| formula | space group | functional | remark | formation enthalpy [eV/atom] | experimental value |
|---|---|---|---|---|---|
| TaNbAu2 | Cmm2 | optB88-vdW | doubtful: it includes the strain energy of another functional's geometry | -0.09 | - |
| RhZn2Ga | P63/mmc, hexagonal | optB88-vdW | doubtful: it includes the strain energy of another functional's geometry | -0.29 | - |
| IrRhZnSi | F-43m, cubic | BEEF-vdW | doubtful: it includes the strain energy of another functional's geometry | -0.49 | - |
| BaNi2Ge | R-3m, rhombohedral | vdW-DF | doubtful: it includes the strain energy of another functional's geometry | -0.35 | - |
| Au2Ag3Zn6 | C2/m | SevenNet-l3i5 (machine-learned potential) | - | -0.08 | - |
| Ca2MgAsSb | Cmc21, orthorhombic | r2SCAN meta-GGA | - | -1.17 | - |
| Au5Ni4 | I4/mmm, tetragonal | r2SCAN meta-GGA | doubtful: it includes the strain energy of another functional's geometry | 0.13 | - |
| cubic Laves phase EuIr2 | - | r2SCAN meta-GGA | - | -0.63 | - |
| RbMnCl3 | P4/mbm | BLYP | not the ground state | -1.79 | RbMnCl3 (hexagonal, hexagonal BaTiO3 type, P63/mmc): formation enthalpy -224.7 kcal/mol (298 K, solution calorimetry) |
| VMo3 | Fm-3m, cubic | PET-OMat-S (machine-learned potential) | - | -0.09 | - |
| CrRh8 | I4/mmm, tetragonal | vdW-DF-C09 | doubtful: it includes the strain energy of another functional's geometry | -0.06 | - |
| ordered Cu2Si0.5Ge0.5Se3 | Cm, monoclinic | vdW-DF-cx | doubtful: it includes the strain energy of another functional's geometry | -0.14 | - |